At the PW91 level, cubic CsO4Cl [F-43m] (+0.8% biaxial strain in the (001) plane) (remark: without LO-TO splitting) shows a highest zone-center phonon frequency of 995 cm-1.